DFT results

LaRh4Ge2 in P42/mnm, (001) surface, 9.7 Å film; r²SCAN+SOC; DOS within ~0.2 eV of E$_F$ 0.902 states/eV per atom
lithium magnesium indium oxide LiMgInO$_3$ in #44, (0 1 0) face, 4.3 Å film; DFT-PBEsol; ionization energy 5.4 eV
Zr2Ti3NbN6 in P3m1, Bi substituting for Zr (site 1 of 2), 1 in 8; r²SCAN+SOC; substitution energy E$_{sub}$ 8.2 eV
Sc$_3$Zn$_4$Al$_2$ intermetallic in #12, (1 1 0) face, 7.7 Å film; DFT-HSE06 (remark: doubtful: it includes the strain energy of another functional's geometry); surface energy 1.6 J/m2